First-principles data

At the r2SCAN + harmonic transition-state theory level, interstitial He diffusion in CoAl (space group Pm3̄m, #221) (remark: not checked against measurements; run without spin, though r2SCAN would give the crystal moments; the barrier differs much at the rougher settings that chose the path; most of the impurity would be trapped at vacancies, so a measured diffusivity would be lower) shows a log10 of the diffusivity in m²/s (100 °C) of -10.0, a log10 of the diffusivity in m²/s (400 °C) of -8.2, a log10 of the diffusivity in m²/s (800 °C) of -7.4, an activation energy of diffusion (Arrhenius slope at 400 °C) of 0.30 eV and a log10 of the diffusion prefactor D0 in m²/s (400 °C) of -6.0. According to r2SCAN+rVV10 + harmonic transition-state theory on rescaled r2SCAN geometries and vibrations, interstitial O diffusion in TaB₂ (space group P6/mmm, #191) (easiest diffusion direction, lying in (001)) (remark: not checked against measurements; the real crystal is probably full of vacancies, unlike this ideal one; a lower path may have been missed; most of the impurity would be trapped at vacancies, so a measured diffusivity would be lower) has a log10 of the diffusivity in m²/s (100 °C) of -18.8, a log10 of the diffusivity in m²/s (400 °C) of -13.5, a log10 of the diffusivity in m²/s (800 °C) of -11.0, an activation energy of diffusion (Arrhenius slope at 400 °C) of 0.89 eV and a log10 of the diffusion prefactor D0 in m²/s (400 °C) of -6.9. At the r2SCAN + harmonic transition-state theory level, an extra Br atom in amorphous Ta36Si14N50 (mean over cells, no tunneling) (remark: not checked against measurements; a most stable site has a host atom moved to another place, and a lower one may have been missed; one hop may have a higher saddle; an unconverged hop may be higher; mostly host atoms move at a saddle, so the prefactor is poor; leaves out a cell with no converged saddle; for H in metallic glasses such barriers are mostly above the measured ones; a learned potential made the glass; may be off by several orders of magnitude) shows a log10 of the diffusivity in m²/s (25 °C) of -85.7, a log10 of the diffusivity in m²/s (100 °C) of -70.0 and a log10 of the diffusivity in m²/s (400 °C) of -42.1. At the r2SCAN + harmonic transition-state theory level, interstitial Br diffusion in Ru₂Al₃ (space group I4/mmm, #139) (easiest diffusion direction, lying in (001)) (remark: not checked against measurements; the small cell strains the interstitial, raising its energy; the small cell strains the saddle, raising its energy; most of the impurity would be trapped at vacancies, so a measured diffusivity would be lower; reaching this path from the most stable site may cost more) shows a log10 of the diffusivity in m²/s (100 °C) of -35.5, a log10 of the diffusivity in m²/s (400 °C) of -22.4, a log10 of the diffusivity in m²/s (800 °C) of -16.3, an activation energy of diffusion (Arrhenius slope at 400 °C) of 2.18 eV and a log10 of the diffusion prefactor D0 in m²/s (400 °C) of -6.1.